{"compound": "H2O* scission to OH* + H* on Si-terminated IrSi (011) (axis convention b < a < c) precovered by 15.3 Si nm⁻²", "system": "slab cell with a surface area of 1.57 nm²", "method": "harmonic transition-state theory on rev-vdW-DF2", "remark": "this method missed its lab check on clean surfaces' barriers; the layer is metastable", "log10 of the reactive sticking probability at 300 °C": -0.5}
{"compound": "O_i near the SiO2/4H-SiC(11-20) interface", "system": "1.4 Å into the 4H-SiC from interface 1, bonded to 2 Si at charge +2, bonded to 3 Si at charge -2", "method": "DFT-r2SCAN", "remark": "one site in one model; one charge is only metastable; includes a wider rearrangement of the stack; the defect moves or rebonds away from this site; the same calculation in HSE06 missed its lab check", "thermodynamic transition level ε(0/-1) relative to the 4H-SiC valence band maximum [eV]": 3.20, "thermodynamic transition level ε(0/-2) relative to the 4H-SiC valence band maximum [eV]": 3.08, "thermodynamic transition level ε(-1/-2) relative to the 4H-SiC valence band maximum [eV]": 2.96}
{"compound": "amorphous oxide with a metal composition of In:Ga:Zn = 3:2:1", "system": "11 non-hydroxyl O atoms (those within 4 Å of the defect) at interstitial H (charge -1; as a hydroxyl; nearest metals Ga at 2.4 Å, Ga at 2.5 Å, Zn at 2.5 Å, In at 2.7 Å and In at 2.7 Å)", "method": "DFT-r2SCAN", "remark": "not checked against measurements; a learned potential made the glass; it may ionize in a larger cell; metals trap two of the electrons, and in HSE06 such forms are almost never as stable as charge +1; without the cell's charged background, about 0.2 eV higher per unit of positive charge", "site-averaged initial-state O 1s CLBE shift relative to the same sites without the defect [eV]": -0.10}
{"compound": "β-Si3N4(0001) with 6.0 NH2 and 6.0 NH per nm²", "system": "etch step (*N)2(*NH)Si(OH) + H2O(g) + NH3(g) → (*N)2Si(OH)2···*NH2 + NH3(g) (H2O adding across the Si-N back bond (to *NH), with NH3 as the proton's relay), 1.50 nm² cell", "method": "r2SCAN+rVV10", "remark": "not checked against measurements; a better way to the gas may need less", "desorption energy of the gas-phase product [eV]": 0.46}
{"compound": "amorphous In-Ga mixed oxide with a molar In-to-Ga ratio of 1:5", "system": "Ga atom (bonded to 4 O; 3.42 Å from the defect) at interstitial H (charge -1; as a hydroxyl; nearest metals Ga at 2.4 Å, In at 2.6 Å, Ga at 2.6 Å, Ga at 2.9 Å and In at 3.2 Å)", "method": "HSE06 on r2SCAN geometries", "remark": "such values missed their lab check; a learned potential made the glass; metals trap two of the electrons, and in HSE06 such forms are almost never as stable as charge +1; includes a lasting rearrangement of the glass", "gallium-71 quadrupolar coupling C_Q [MHz]": -10.0}
{"compound": "c-BP", "system": "Ag incorporated on the B sublattice (Ag_B)", "method": "r2SCAN with HSE06 band edges", "remark": "less sure for a partly filled d or f shell", "charge-state transition level (0/+) referenced to the VBM [eV]": 0.68, "charge-state transition level (0/+) under the CBM [eV]": 1.28, "charge-state transition level (-/0) referenced to the VBM [eV]": 1.23, "charge-state transition level (-/0) under the CBM [eV]": 0.74}
{"compound": "clean (100)-oriented TiN surface", "system": "surface Ti atom (bonded to 5 N, and to O of the adsorbate; 0.1 Å below the adsorbate-free surface's top heavy atom; one of 4 alike) beside the adsorbed product of the step CCTBA → CO* + C11H10Co2O5* (CCTBA dissociates at its Co-C bond), at a coverage of 0.86/nm²", "method": "r2SCAN ΔSCF on r2SCAN+rVV10 geometries", "remark": "its lab check passed, but had no case like this; the product may have lower forms", "Ti 2p3/2 relative binding energy (substrate line set to zero) [eV]": 0.29, "Ti 2p3/2 BE shift from the substrate line (initial-state part only) [eV]": 0.36, "final-state relaxation term in BE(Ti 2p3/2) − BE(substrate Ti 2p3/2) [eV]": -0.07}
{"compound": "Si", "system": "Ga–vacancy pair (V_Si–Ga_Si), ground-state configuration in each charge state", "method": "DFT-HSE06", "remark": "the spin is unsure", "relaxation volume at charge -1, Fermi level at the top of the valence band [Å^3]": -8.2, "relaxation volume (charge state -1, electron reservoir at the CBM) [Å^3]": -5.4, "sensitivity of the defect formation energy to biaxial tensile strain in the (001) plane, charge state -1, electron chemical potential at the VBM [meV/%]": 63, "strain derivative of the defect formation energy for uniaxial stress along [110] (tensile strain positive), charge state -1, E_F at the VBM, minimum over defect orientations [meV/%]": 5, "formation energy change per unit tensile strain under [110] uniaxial stress, highest value over orientations, q = -1, E_F at the valence band maximum [meV/%]": 55}
{"compound": "HfO2-covered Si(001)", "system": "Si atom (bonded to 1 O at 1.72 Å and 2 Si at 2.40 to 2.42 Å; 2.1 Å from the defect's centre; 0.3 Å into the Si from the interface) at an O vacancy with added 2 H (charge +2; 1.4 Å into the amorphous HfO2 from the interface) in a stack", "method": "HSE06 ΔSCF", "remark": "atoms' shifts narrowly missed their lab check; one small model of the interface; the passivant doesn't stay bonded at the defect; the frozen core made Si's shifts 12% too large in test molecules", "defect-induced shift in the Si 2p binding energy of the same atom [eV]": -0.49}
{"compound": "diffusion of the Si vacancy along the coincidence interface of tetragonal WSi2(110) with Ti-terminated TiN(111)", "system": "near-coincidence 4:9 cell, rotated through 0.2°, TiN layer under 1.2% and 0.4% in-plane strain", "method": "RPBE", "remark": "the same calculation in r2SCAN missed its lab check; an idealized interface", "defect segregation energy with respect to bulk WSi2 (negative = bound) [eV]": -0.54}
{"compound": "As-substituted zinc blende Al0.75Sc0.25N (2.08% of anion sites)", "system": "zero external stress, random alloy modelled by one Al36Sc12N47As SQS", "method": "HSE06 on r2SCAN+rVV10 geometries", "remark": "this method missed its lab check", "computed band gap (counting any defect levels) [eV]": 3.1}
{"compound": "clean (110)-oriented In0.5Ga0.5As surface", "system": "F atom (in F3S, which has no bond to the surface; bonded to S; F-S 1.57 Å; one of 2 alike) of reacted SF6 (split into F3S (with no bond to the surface), F (on In), F (on As) and F (on Ga)), at a coverage of 0.69/nm²", "method": "r2SCAN ΔSCF on r2SCAN+rVV10 geometries", "remark": "its lab check passed, but had no case like this; the alloy is an ordered stand-in; other products may be lower; less sure, as electrons probably drifted into a level that the hole pulls down; a charge-transfer final state, so the main line may lie higher", "binding energy E_b of the fluorine 1s level with respect to the vacuum level of the surface without adsorbates (calibrated to one measured line) [eV]": 692.93}